Computed values

* tetragonal AlCuGeSe$_{4}$ (space group No. 82): r2SCAN shear modulus μ 28.1 GPa, elastic modulus 69.8 GPa, Poisson ratio 0.24, density 4.85 g/cm³, bulk modulus B 45.2 GPa, Ranganathan–Ostoja-Starzewski anisotropy index 0.73; vs measured: AlCuGeSe4 (tetragonal): density = 4.76 g/cm³ (X-ray density)
* tetragonal Ti$_{6}$CuGa intermetallic (space group No. 123): r2SCAN Ti 3d partial density of states at the Fermi level per eV per Ti atom 1.02, Cu 3d partial density of states at the Fermi level per eV per Cu atom 0.17, Ga 4s partial density of states at the Fermi level per eV per Ga atom 0.007, Ga 4p partial density of states at the Fermi level per eV per Ga atom 0.091
* monoclinic barium gold zinc nitride Ba$_{6}$AuZn$_{2}$N (space group No. 14): r2SCAN magnetization M 0.0 μB/atom
* Na3MgMn2O6 (space group P1): r2SCAN+U elastic stiffness constant C$_{44}$ 61.5 GPa, elastic stiffness constant C$_{55}$ 63.2 GPa, elastic stiffness constant C$_{66}$ 93.0 GPa, elastic stiffness constant C$_{14}$ 4.4 GPa, elastic stiffness constant C$_{15}$ -9.2 GPa, elastic stiffness constant C$_{16}$ 20.3 GPa
* orthorhombic RhAu$_{5}$ intermetallic (space group No. 38): r2SCAN mean Bader atomic volume of rhodium 15.4 Å^3, mean Bader atomic volume of gold 17.3 Å^3
* triclinic C$_{10}$H$_{18}$O$_{4}$Sn$_{2}$ (space group No. 2): r2SCAN+rVV10 effective mass of electrons in the layer plane 41 m_e, conduction-band density-of-states effective mass 14 m_e, effective density of states in the conduction band at 300 K 1.4e+21 per cm³, energy separation between the two lowest conduction bands 0.00 eV, hole effective mass m$_{p}$* 3.8 m_e, m$_{h}$* (∥ layers) 2.6 m_e
* orthorhombic YNiSO$_{7}$H$_{3}$ (space group No. 62): r2SCAN+U conduction-band density-of-states effective mass 26 m_e, effective density of states in the conduction band at 300 K 3.4e+21 per cm³, splitting between the lowest CB and the next like-spin CB 0.00 eV, hole effective mass m$_{p}$* 10 m_e, valence band DOS mass 11 m_e, hole effective density of states (Nv) at 300 K 9e+20 per cm³
* monoclinic rubidium potassium iridium oxide Rb$_{3}$K$_{2}$IrO$_{6}$ (space group No. 12): r2SCAN magnetic moment at the Ir site 0.78 μ_B
* Ag8MnSe6 (space group Pmn21): r2SCAN mean Bader atomic volume of silver 20.1 Å^3, mean Bader atomic volume of manganese 12.8 Å^3, mean Bader atomic volume of selenium 26.6 Å^3
* triclinic cesium mercury manganese iodide CsHg$_{2}$MnI$_{8}$ (space group No. 2): r2SCAN+U+rVV10 density of states at the Fermi energy including spin-orbit interaction 0.53 per eV per atom
* orthorhombic NiCu$_{2}$GeO$_{4}$ (space group No. 42): r2SCAN+U number of electrons in occupied 4p states per Ge atom 1.0, band center ε_4p − E$_{F}$ of occupied Ge states -7.01 eV, number of electrons in occupied 2p states per O atom 5.1, band center ε_2p − E$_{F}$ of occupied O states -5.72 eV
* monoclinic lead titanium oxide PbTiO$_{3}$ (space group No. 15): r2SCAN nearest-neighbour Ti–O distance 1.84 angstrom, nearest-neighbour Pb–O distance 2.29 angstrom
* Ir2Zn (space group P-3m1): r2SCAN nearest-neighbour Ir–Zn distance 2.67 angstrom
* monoclinic C$_{15}$H$_{10}$F$_{5}$NO (space group No. 9): r2SCAN+rVV10 splitting of the top two valence bands 0.00 eV
* Ca2VO3 (space group P-3m1): r2SCAN+U shifted to the HSE06 gap optical absorption edge at 1 μm⁻¹ (direct transitions only) 3.43 eV, calculated excess of the optical onset over the energy gap 0.30 eV, optical absorption edge at 10 μm⁻¹ (direct transitions only) 3.85 eV, linear absorption coefficient (direct transitions, 589 nm) 0.00 per μm, theoretical maximum power conversion efficiency of a 0.5 μm thick solar cell from direct absorption 1.8 %
* cubic UMn$_{2}$ intermetallic (space group No. 227): r2SCAN magnetization 0.69 T, spin polarization at the Fermi level -57 %